Calculated properties

| Crystal | Space group | Case | Theory | Result |
|---|---|---|---|---|
| Cu2ScAlO4 | R-3m | 1 + 1 superlattice | GGA-PBEsol | E_form -2.23 eV/atom |
| monoclinic HfTiO | P2/m, no. 10 | (1+1) SL | LDA | N(E) within ~0.4 eV of EF 0.380 states/eV per atom |
| tetragonal Y3Ru2Cd | P4/mmm, no. 123 | - | GGA-PBEsol | E_form -0.34 eV/atom |
| tetragonal MgGa2Se4 | P-42m, no. 111 | - | WC | me* 0.14 m0 |
| tetragonal Sc4Hf2TlIn | P4/mmm, no. 123 | (1+1) SL | v2-sregTM | N(E) within ~0.4 eV of EF 0.990 states/eV per atom |
| orthorhombic WHfS4 | Cmm2, no. 35 | - | rev-vdW-DF2 | E_form -1.13 eV/atom |
| trigonal YBiIn2O6 | P-3m1, no. 164 | (1+1) SL | GW (G0W0 from PBEsol) | computed band gap 2.14 eV |
| YCu3P2 | P-3m1 | - | SCAN+rVV10 | cell volume per atom 14.6 Å3/atom |